HSE06 run on erbium phosphate (I41/amd) (remark: 4f levels left out) finished: calculated VBM–CBM gap = 8.1 eV
r2SCAN run on LuPt2B (11-22) surface (P6222) finished: E_vac − EF = 4.3 eV
r2SCAN run on Sc2Tc3Si4 (10-2) surface (P21/c) finished: E_vac − EF = 3.8 eV
RPBE run on Ti6GaGe (P-6m2) finished: Ead of Cl using RPBE = -2.57 eV, DFT-RPBE adsorption energy of atomic chlorine minus that of OH = -0.167 eV
r2SCAN run on BiRu2O7 (I212121) finished: density ρ = 6.58 g cm⁻³, E_hull (compound itself excluded from the hull) = 94 meV atom⁻¹, cohesive energy Ec = 4.46 eV/atom, total density of states (TDOS) at EF = 0.17 per eV per atom
HSE06 run on GeV2O6 (P42/mnm) finished: net magnetization = 0.0 μB/atom
r2SCAN run on BeGeAs2 (I-42d), temperature: 300, carriers: electrons, doping: 19 finished: longitudinal modulus used as AMSET input = 152 GPa
HSE06 run on LiAg7Al8O16 (P-6m2) finished: calculated VBM–CBM gap = 3.1 eV
r2SCAN run on Zn3BeTe4 (I-42m) finished: mean atomic volume = 27 Å^3/atom
r²SCAN+rVV10 run on Y4Mg3Sn (R-3m) finished: G = 32 GPa, E = 80 GPa
r2SCAN run on Fe2Co3Si (Cmmm) finished: net magnetization = 1.8 μB/atom
r2SCAN run on PbSb2O6-type manganese antimonate (0001) surface finished: energy of adsorption Ead of H bound to an anion = 0.60 eV